Simulation summary

With PBEsol, we obtain for FrFeF6 (R-3) a C44 of 2.70 GPa, a largest atomic spin magnetic moment of 2.241 μ_B, a νH of 0.275, an aggregate compressional wave velocity VP of 1.876 km/s, an isotropic aggregate VS of 1.046 km/s and a Debye temperature from elastic constants of 132.9 K.
Calculations on Cr2GaC (chromium gallium carbide) (C2/m, #12) with PET-OMat-S (machine-learned potential) (remark: without LO-TO splitting) yield a highest Γ-point phonon frequency of 686 cm⁻¹.
Calculations on Nb3Ni2 (I4/mmm, #139) (constrained to the Nb3Pd2 lattice) with PBEsol yield a lowest Γ-point phonon frequency excluding acoustic modes (imaginary reported as negative) of 84.07 cm⁻¹.
Calculations on Ag3Al5 (Cmm2, #35) with PET-MAD-S 1.6 (machine-learned potential) (remark: without LO-TO splitting) yield a highest Γ-point phonon frequency of 305 cm⁻¹.
With SevenNet-0 (machine-learned potential), we obtain for ZnHfN2 (P3m1) a V/N of 12.3 Å3/atom.
Calculations on TaNbNi2 (P4/mmm) with PBEsol yield a formation energy of -0.17 eV atom⁻¹.
With HSEsol, we obtain for Mg4ZnCd3Ga4 (P-43m, #215) a computed band-gap energy of 0.00 eV.
Calculations on Na2CaPbCl6 (R3, #146) with PET-OMat-S (machine-learned potential) yield a K0 of 23 GPa.
With MACE-MPA-0 (machine-learned potential), we obtain for WSiC2 (Pmn21) a lowest Γ-point phonon frequency excluding acoustic modes (imaginary reported as negative) of 94.30 cm⁻¹.
Calculations on Pt5AlGe (P4/mmm) with PBEsol yield a formation energy of -0.57 eV atom⁻¹.
Calculations on La4PAsSb2 (P2/m, #10) (under uniaxial strain of +1% in the [001] direction) with r2SCAN yield an electronic density of states near the Fermi level (within about 0.2 eV) of 0.074 states/eV per atom, an E_strain of 0.817 meV per atom and an axial stress under uniaxial loading (tensile positive) of 0.822 GPa.
With PBEsol, we obtain for CdMg5S5Se (P3m1, #156) a formation energy of -1.25 eV atom⁻¹.